DFT results

With HISS, we obtain for a C dangling bond (backed by three Si, a C adatom over a second-layer C) with added H near the interface of SiO2 on the polar faces of 4H-SiC (0.4 Å into the amorphous SiO2 from interface 1, the Si face, (0001), of 4H-SiC against SiO2) (remark: one site in one model; a metastable level in HSE06; a lower structure may be missing; the defect moves or rebonds away from this site; the same calculation in HSE06 missed its lab check) a Fermi level above the 4H-SiC VBM at which charge states +2 and +1 have equal formation energy of 1.62 eV.